DFT results

## Ag2HfVO5 (P4/nmm)
r2SCAN+U results
calculated band gap: 0.00 eV

## triclinic CuTaF$_{8}$ (#2), non-spin-polarized
r2SCAN+rVV10 results
calculated band gap: 0.92 eV